Simulation summary

| Compound | Case | Functional | Remark | Mean bond length of O bound to 2 cations (at the polarization's positive face) [Å] | Mean Bader charge of O bound to 2 cations (at the polarization's positive face) [e] | Mean bond length of O bound to 3 cations (at the polarization's positive face) [Å] | Mean Bader charge of O bound to 3 cations (at the polarization's positive face) [e] | Mean bond length of OH bound to 1 cation (at the polarization's positive face) [Å] | Mean Bader charge of OH bound to 1 cation (at the polarization's positive face) [e] |
|---|---|---|---|---|---|---|---|---|---|
| slab model of the orthorhombic Pca21 ZrO₂ (011) surface (free-standing, 8 cation layers) | polar c direction, ε∥ = +3% (biaxial), each 40 Å² cell carrying 1 extra OH⁻ on its positive surface and 1 extra H⁺ on its negative surface | r2SCAN+rVV10 | not checked against measurements | 2.00 | -1.25 | 2.14 | -1.30 | 1.94 | -0.63 |